Task: estimate the TASK result for interstitial O at the interface between SiO₂ and Si₀.₇₅Ge₀.₂₅(001) strained to the Si lattice (3.7 Å from interface 2 on the a-SiO₂ side, q = 0: 1 O + 1 Si neighbours, q = -2: 2 Si neighbours) (remark: one site in one model; shallow levels aren't counted; the defect moves or rebonds away from this site; its depth differs with its charge).
Answer: equilibrium charge state with E_F = E_VBM of Si₀.₇₅Ge₀.₂₅ -1 e and stable defect charge state at E_F = E_C of Si₀.₇₅Ge₀.₂₅ -2 e